{"formula": "Hf adatom on free-standing O-doped 1H-TaS2 monolayer (one upper-face S replaced by O)", "case": "at the energy maximum along the penetration reaction coordinate", "xc": "rev-vdW-DF2", "shortest hafnium–tantalum distance [Å]": 3.09, "E_def(sheet) [eV]": 6.56}